According to PBE, HfSi5N8 (space group Pm) has a reciprocal of the direction-averaged inverse hole effective mass of 1.164 m₀.